DFT results

We ran DFT-r2SCAN on Zr6NiZn2 in P-62m and found that its μ_Ni is 0.05 μB.